| compound | space group | case | functional | remark | distance from the Ba atom to its nearest neighbour, N (charge -1) [Å] | displacement of the Ba atom from the lattice site (charge -1) [Å] |
|---|---|---|---|---|---|---|
| boron nitride | F4̄3m | barium dopant on a boron site | DD-RSH-CAM | this charge state isn't settled | 2.08 | 0.02 |